r2SCAN gives a-InGaZnO4 (cooled at 3 K/ps) with interstitial O (at a site where it rests at charge 0 as a peroxide ion, with O bonded to Ga at 1.98 Å, In at 2.39 Å, In at 2.48 Å, and O bonded to Zn at 2.09 Å, Zn at 2.12 Å, Ga at 2.13 Å) (remark: a learned potential made the glass; not checked against measurements, and a related check on crystals missed; the RPA puts such levels lower in energy; one site in one model; includes a lasting rearrangement of the glass) a charge-state transition level (0/2-) under the CBM of 0.59 eV.
PBEsol gives the band of the torsion of NH2 bonded to Hf (mixed with the motion of the slab's own bonds; one mode per cell) at the reacting site after the step O-HfCl3* + NH3 → O-HfCl2(NH2)* + HCl (earlier: HfCl4 binds at O-H and loses Cl as HCl) on Q³ α-cristobalite SiO2(101) surface (4.9 SiOH nm⁻²) (cell area 1.6 nm²) (remark: such values missed their lab check in r2SCAN+rVV10; the product may have lower forms; less sure, as it couples to atoms that were held) a band position (harmonic approximation) of 417 cm^-1.